{"formula": "MgWO₃", "sg": "No. 2", "xc": "DFT (r2SCAN)", "net magnetization [μB per atom]": 0.00}
{"formula": "Ta(CN2)N", "sg": "Pmn21", "xc": "r2SCAN+rVV10", "net magnetization [μB per atom]": 0.00}